Computed values

With GGA-PBE, we obtain for tetragonal PdTiGe (P4/nmm, tetragonal) a bulk resistivity × MFP, c direction of 25.83 10⁻¹⁶ Ω m². Calculations on rhombohedral ZrF (R3̄m, rhombohedral) with PBE+D3(BJ) yield a bulk resistivity × MFP, c direction of 144.9 10⁻¹⁶ Ω m². Calculations on HfMo2Si2 (I4/mmm) with GGA-PBE yield a bulk resistivity × MFP, c direction of 8.646 10⁻¹⁶ Ω m². With GGA-PBEsol, we obtain for Cu2AlSe2 (I4/mmm) (on the lattice of Cu2TlSe2) a bulk resistivity × MFP, c direction of 24.90 10⁻¹⁶ Ω m². Calculations on tetragonal Sc₂BSi₂ (I4/mmm, tetragonal) with GGA-PBE yield a bulk resistivity × MFP, c direction of 10.97 10⁻¹⁶ Ω m². With GGA-PBEsol, we obtain for tetragonal AgNiCu₂ (P4mm, tetragonal) a bulk resistivity × MFP, c direction of 9.511 10⁻¹⁶ Ω m². With GGA-PBE, we obtain for AlB2-type HfB2 (P6/mmm) a bulk resistivity × MFP, c direction of 23.39 10⁻¹⁶ Ω m². Calculations on trigonal LaAl₂Zn₂ (P3̄m1, trigonal) with GGA-PBE yield a bulk resistivity × MFP, c direction of 11.29 10⁻¹⁶ Ω m². With GGA-PBE, we obtain for rhombohedral AgCu₂Ti₂ (R3m, rhombohedral) a bulk resistivity × MFP, c direction of 12.79 10⁻¹⁶ Ω m². With GGA-PBEsol, we obtain for hexagonal ReB₂ a bulk resistivity × MFP, c direction of 6.221 10⁻¹⁶ Ω m². With LDA, we obtain for 1T-TiTe₂ a bulk resistivity × MFP, c direction of 40.05 10⁻¹⁶ Ω m². With GGA-PBE, we obtain for WC-type NbN (P6̄m2, hexagonal) a bulk resistivity × MFP, c direction of 80.87 10⁻¹⁶ Ω m². With GGA-PBE, we obtain for trigonal Zr₂VCN₂ (P3̄m1, trigonal) (remark: doubtful) a bulk resistivity × MFP, c direction of 18.85 10⁻¹⁶ Ω m². With GGA-PBE, we obtain for trigonal HfZr₂C₃ (P3̄m1, trigonal) a bulk resistivity × MFP, c direction of 29.77 10⁻¹⁶ Ω m². Calculations on LaCu2Ge2 (I4/mmm) with GGA-PBEsol yield a bulk resistivity × MFP, c direction of 12.58 10⁻¹⁶ Ω m². With PBE+D3(BJ), we obtain for trigonal GeSe₂ (P3̄m1, trigonal) (constrained to the TiSe₂ lattice) a bulk resistivity × MFP, c direction of 45.86 10⁻¹⁶ Ω m².